Simulation summary

Within r2SCAN+SOC, sodium replacing titanium (Na_Ti) in cubic Laves phase TiCr₂ (substituted fraction x = 1/8) is found to have a substitution energy E_sub of 5.08 eV. Tellurium replacing sulfur (Te_S) (site 4 of 5) in Hg₂Zn₆S₅Se₃ in P3m1 (substituted fraction x = 1/15) was studied in r2SCAN, where its substitution energy E_sub equals 0.95 eV.